Calculated properties

AuNaTe4 (space group P2/c, no. 13), at 2 GPa / LAK / theoretical band-gap energy 0.60 eV
HfTa2C3 (space group Immm), +0.75% biaxial strain in the (001) plane / GGA-PBEsol / mean density of states in a window of roughly ±0.2 eV centred on EF 0.273 states/eV per atom / energy relative to the unstrained structure 2.643 meV/atom / average in-plane stress (tensile positive) 4.947 GPa
ZrNbTi2O8 (space group C222, no. 21) / GGA-PBE / maximum site-projected spin moment 0.238 μB
SnPd4Te5Se5 (space group P3m1) / r2SCAN+rVV10 / volume per atom 23.2 Å^3/atom